DFT results

Compound  Space group  Case  Functional  Remark  Result
amorphous HfO2 on amorphous In2O3  -  O atom (bonded to 1 H at 0.97 Å, 2 In at 2.13 to 2.18 Å and 1 Hf at 2.49 Å; bonded to the added H; 0.7 Å into the amorphous In2O3 from the interface) at an O vacancy with added 2 H (charge +4; 2.1 Å into the amorphous In2O3 from the interface) in a stack  PBEsol ΔSCF on HSE06 geometries  atoms' shifts narrowly missed their lab check; one small model of the interface; the passivant doesn't stay bonded at the defect  core-level O 1s binding-energy shift (relative to the mean line inside the amorphous In2O3 without the defect) 2.52 eV; initial-state part of the O 1s shift (relative to the mean line inside the amorphous In2O3 without the defect) 1.61 eV; final-state (screening) part of the O 1s shift (relative to the mean line inside the amorphous In2O3 without the defect) 0.91 eV
a single H adatom on Ni(111)  -  -  transition-state theory on r2SCAN+rVV10 with RPBE's prefactor  this method missed its lab check on barriers; only a scale, as the barrier is under 3 kT  rate per path of hopping in the easiest direction (400 °C) 1.2e+12 s⁻¹
F at the Σ5 (001) twist grain boundary in fcc Rh  -  1.38 solute atoms per nm²  PBEsol  the same calculation in r2SCAN missed its lab check  segregation energy from its most stable site in bulk Rh (negative if bound) (most stable site) -1.35 eV
wurtzite AlN containing 33.3 at.% gadolinium relative to total cations  -  (0001) monodomain film, in-plane biaxial strain +2%, a single quasi-random Al32Gd16N48 configuration  LDA  not checked against measurements  piezoelectric constant e33 2.38 C/m²; piezoelectric constant e31 -0.71 C/m²; piezoelectric constant e15 -0.32 C/m²; piezoelectric constant e31,f of a clamped film -2.02 C/m²
TiC  Fm-3m  randomly placed Ti vacancies, Ti-site fraction 24%, overall site fraction 12.0/100, no phonons, direction-averaged  LDA + Kubo-Greenwood on PBEsol geometries  not checked against measurements; many defects may have changed form on relaxing; some light atoms bonded to each other; not fully relaxed  residual resistivity 259 μΩ cm; residual resistivity per defect concentration 22 μΩ cm per % of sites
W(110) with 0.9 Cl per nm² on its terrace  -  etch step *WOCl + *Cl → WOCl2(g) (the W is an adatom, and takes Cl from the terrace), 1.13 nm² cell  r2SCAN+rVV10  -  W-Cl distance at the transition state (a bond that the reaction forms) 2.43 Å; W-Cl distance at the transition state (a bond that the reaction breaks, shortest of 3) 4.13 Å; W-Cl distance at the transition state (a bond that the reaction breaks, longest of 3) 6.26 Å; lower bound on the transition state's imaginary frequency 96 cm-1
β-Si3N4(0001) (NH2: 6.0 nm⁻², NH: 6.0 nm⁻²)  -  etch step (*N)2(*NH)SiF + H2O(g) → (*N)2SiF(OH)···*NH2 (H2O adding across the Si-N back bond (to *NH); biaxially strained by +2%), supercell cross-section 1.56 nm²  HSE06-D3(BJ)//r2SCAN+rVV10 with a CCSD(T) cluster correction  not checked against measurements  adsorption energy before reaction (negative if bound) -0.39 eV; reaction energy (from the separated reactants to the product) 0.64 eV
gaseous IrCl3Br⁻  -  triplet, anion of: bromotrichloroiridium  PBE0-D3(BJ)//ωB97X-D3(BJ)  the singlet is spin-contaminated, so the true gap is probably about twice this  electronic energy of the singlet relative to the triplet 0.27 eV
a-InGaZnO (In:Ga:Zn = 3:1:2)  -  O atom (of a hydroxyl; neighbours In at 2.21 Å (which has 5 O), In at 2.26 Å (6 O), In at 2.37 Å (6 O); H at 0.966 Å; 0.97 Å from the defect) at interstitial H (charge +1; as a hydroxyl; nearest metals Ga at 2.7 Å, In at 2.8 Å, In at 2.8 Å, In at 2.8 Å and Zn at 2.9 Å)  r²SCAN  such values missed their lab check; a learned potential made the glass; includes a lasting rearrangement of the glass  quadrupole coupling C_Q of ¹⁷O -6.91 MHz; field-gradient asymmetry η 0.17
gaseous Ta(NMe2)5  -  name: pentakis(dimethylamido)tantalum (PDMAT)  PBE0-D3(BJ)//ωB97X-D3(BJ)  not checked against measurements; the ion is at best metastable  adiabatic electron affinity -0.21 eV; anion vertical detachment energy 0.32 eV
neutral As atom interacting with a neutral I atom in vacuum  -  lowest potential curve found, separated-atom asymptote set to zero  scalar-relativistic MP2  not checked against measurements  interaction energy (1.4 Å apart) 39.85 eV; interaction energy (1.5 Å apart) 26.12 eV; interaction energy (1.6 Å apart) 16.59 eV; interaction energy (1.8 Å apart) 5.532 eV; interaction energy (2 Å apart) 0.525 eV; interaction energy (2.2 Å apart) -1.520 eV
gaseous ZnMe(CH2SiMe3)  -  name: methyl(trimethylsilylmethyl)zinc  ωB97M-V without VV10//ωB97X-D3(BJ)  not checked against measurements  mean static electronic polarizability 17.1 Å³